First-principles data

crystal, space group, functional, result
CsRbTiF6, P312, DFT (r2SCAN), "Eg (r2SCAN, no SOC) 5.58 eV"
MnW3(PO4)6, R3, r2SCAN+U, net magnetic moment μ 0.21 μ_B/atom